Computed values

[PBEsol ΔSCF on r2SCAN+rVV10 geometries] bare θ-TaN(0001), ending in Ta, surface Ta atom (bonded to H and 3 N, and to N and C of the adsorbate; level with the adsorbate-free surface's top heavy atom; one of 2 alike) beside reacted SiMe2(NMe2)2 (split into C4H12NSi (on Ta) and C2H6N (on Ta)), coverage 1.12 per nm² (remark: its lab check passed, but had no case like this; the surface is metastable, as it has a lower form; other products may be lower): tantalum 4f7/2 core-electron binding energy shift (ΔCEBE) from the same level in the substrate = -0.46 eV